Compound; System; Functional; Remark; Arrhenius parameter E_a of molecular desorption at 400 °C [eV]; log10[k_des,mol (s⁻¹)] at 250 °C; log10[k_des,mol (s⁻¹)] at 400 °C; log10[k_des,mol (s⁻¹)] at 550 °C
clean (100)-oriented TiN surface; "MoO2Cl2 adsorbed on a full inhibitor layer of benzaldehyde (bound by benzaldehyde → benzaldehyde*; 2.2 per nm²), less one molecule per cell,, lateral cell area: 1.78 nm²"; transition-state theory on rev-vdW-DF2//r2SCAN+rVV10; "not checked against measurements; with estimated vibrations"; 3.98; -19.2; -10.7; -5.3